Computed values

MoSe2 (0001)/CaO (100) / r2SCAN+rVV10 with HSE06 band edges / valence offset (film less substrate) 0.187 eV / conduction offset (film less substrate) -3.72 eV